Simulation summary

MnS2Te in R-3m, +1% equibiaxial strain in (0001) | PBEsol | energy relative to the unstrained cell 1.790 meV/atom | mean in-plane stress, positive in tension 1.518 GPa
AuPd2CuSn2 in P3m1, -0.5% uniaxial strain along [1-100] | PET-OMat-S (machine-learned potential) | energy relative to the unstrained cell -0.376 meV/atom | uniaxial stress, positive in tension -0.159 GPa
Hg3SSe5Zn3 in P3m1, +3.6% (0001) biaxial strain, out-of-plane dimension fixed | Stillinger-Weber (force field) | energy relative to the unstrained cell 29.07 meV/atom | mean in-plane stress, positive in tension 4.912 GPa
C10H6Ga2F4N4 in C2/m, +3% [001] uniaxial strain | PET-OMAD-S+D3(BJ) (machine-learned potential) | energy relative to the unstrained cell 0.304 meV/atom | uniaxial stress, positive in tension 0.211 GPa